Computed values

At the LAK on r2SCAN geometries level, an O atom (bonded to 1 In and 2 Ga; 2.84 Å from the defect) at an O vacancy (charge 0; the missing O was bonded to 3 Ga; nearest metals Ga at 1.2 Å, Ga at 1.7 Å, Ga at 3.0 Å, Zn at 3.1 Å and Ga at 3.5 Å) in non-crystalline In–Ga–Zn oxide with [In]:[Ga]:[Zn] = 1:4:1 (remark: such values missed their lab check; a learned potential made the glass) shows an electric quadrupole coupling constant C_Q of the O-17 nucleus of 4.41 MHz.

According to r2SCAN ΔSCF on r2SCAN+rVV10 geometries, an O atom (bonded to N of the surface) of reacted O3 (split into HO2 (with H from the slab, on Hf) and H2NO (with NH2 from the slab, with no bond to the surface)) on aminated (001) surface of monoclinic HfO2 with 3.8 bridging NH2 and 3.8 bridging OH groups per nm² (coverage 0.95 per nm²) (remark: its lab check passed, but had no case like this; the surface is metastable, as it has a lower form; other products may be lower) has an O 1s core-level shift excluding final-state screening, relative to the same line of the substrate of 1.84 eV.